tetragonal perovskite KNbO₃, under biaxial strain of +2.25% in the (001) plane, other dimensions fixed by HSE06@PBE -> calculated smallest direct gap 4.113 eV
La₂GaInO₆ (P4/mmm) by r2SCANh -> calculated band gap 2.87 eV
W4S3Se5 (P3m1), +1.5% uniaxial strain along [0001] by HSE06@PBE -> calculated smallest direct gap 1.424 eV
Al₄S₃Se₃ (P2/m) by PBE+D3(BJ) -> calculated band gap 0.57 eV
LaLuSe₃ (C2/m) by r²SCAN -> formation energy -2.10 eV per atom
Sn₃SiGe₄ (Cm), -1% (001) biaxial strain by r²SCAN -> energy relative to the unstrained cell 1.974 meV/atom, mean in-plane stress, positive in tension -1.193 GPa
Al₂SeS (Pmn2₁) by GGA-PBEsol -> static dielectric constant 9.5
Rb2SeCl3I3 (R3m), at 2 GPa by rSCAN -> calculated smallest direct gap 1.409 eV
RuRhCo₂ (P3m1) by PET-OMat-S (machine-learned potential) -> volume 12.6 Å³ per atom
MnPdCoNi5 (Pmm2) by GGA-PBEsol -> magnetic moment 1.00 μB per atom
Zn₂GaSc₃O₈ (Cm) by LDA -> electron effective mass 0.42 electron masses
wurtzite GaAs (P63mc) by LDA -> calculated band gap 0.46 eV; vs expt.: GaAs (phase not stated): band gap = 1.4 eV (cesiated surface)
RbCa₂AsSe (I4̄m2) by r²SCAN -> formation energy -1.25 eV per atom
LiFeS₂ (C2/m) by GGA-PBEsol -> shortest distance from S to its first shell of neighbours 2.265 Å, longest distance from S to its first shell of neighbours 2.541 Å
Li₂CS₃ (C2/m) by HSE06@PBE -> calculated band gap 1.67 eV
YSc₄GaN₆ (Cmmm), -1.6% (010) biaxial strain by PET-MAD-S 1.6 (machine-learned potential) -> volume 11.4 Å³ per atom